Computed values

SevenNet-l3i5 (machine-learned potential) predicts that NdYTa2O8 in P2 has a B_0 of 132 GPa.